Simulation summary

Compound & Symmetry & Case & Method & Result & measured \\
\hline
zircon-type YCrO4 & - & - & r2SCAN+U & density 4.31 g/cm³; energy above competing phases -14 meV/atom & - \\
Rb2Mn3S4 & Ibam, no. 72 & - & GGA-PBE & density 3.54 g/cm³; energy above competing phases -90 meV/atom; cohesive energy 3.77 eV/atom & density 3.42 g/cm³ (orthorhombic, Cs2Mn3S4 type, single crystal, X-ray) \\
CaTc2C2 & Fddd & - & r²SCAN & density 6.30 g/cm³; cohesive energy 6.05 eV/atom; states at Fermi level 0.58 per eV per atom & - \\
LuTaON2 & Pnma, no. 62 & - & r²SCAN & density 11.18 g/cm³; energy above competing phases 73 meV/atom; cohesive energy 7.11 eV/atom & - \\
Lu2FeS4 & Fd-3m, no. 227 & - & r²SCAN & density 5.63 g/cm³; energy above competing phases 52 meV/atom; cohesive energy 5.36 eV/atom & - \\
Ca2PbO4 & Pbam & - & r2SCAN+rVV10 & density 6.10 g/cm³; energy above competing phases -46 meV/atom; cohesive energy 5.11 eV/atom & - \\
KCu2F6 & Ima2, no. 46 & - & r2SCAN+rVV10 & density 3.64 g/cm³; cohesive energy 3.72 eV/atom; states at Fermi level 0.131 per eV per atom & - \\
Y6NiTl2 & Immm, no. 71 & - & r²SCAN & density 6.59 g/cm³; energy above competing phases 30 meV/atom; cohesive energy 4.07 eV/atom; states at Fermi level 0.64 per eV per atom & - \\
Cr3CoH5 & I4/mcm, no. 140 & without spin polarization & r²SCAN & density 6.39 g/cm³; cohesive energy 2.58 eV/atom; states at Fermi level 0.785 per eV per atom & - \\
Y2Fe15Al2 & R-3m, no. 166 & - & r²SCAN & density 6.67 g/cm³; energy above competing phases 60 meV/atom; cohesive energy 4.54 eV/atom; states at Fermi level 0.61 per eV per atom & - \\
Y2MnFe3S6 & C2/m, no. 12 & - & r²SCAN & density 4.56 g/cm³; energy above competing phases 204 meV/atom; cohesive energy 4.77 eV/atom & - \\
ZnWTeO6 & P21212, no. 18 & - & r²SCAN & density 6.62 g/cm³; energy above competing phases 46 meV/atom; cohesive energy 4.93 eV/atom & - \\